A neutral Hf vacancy (15-fold site) in Hf4Al3 (Cmmm) (28-atom cell, Al-rich) was studied in PBEsol, where its formation energy equals 3.31 eV.